Computed values

a-InGaZnO4, Ga atom (bonded to 5 O at 1.88 to 2.00 Å), defect-free, quenched sample 6 / LAK on r2SCAN geometries (remark: such values missed their lab check; a learned potential made the glass) / C_Q(⁷¹Ga): 16.6 MHz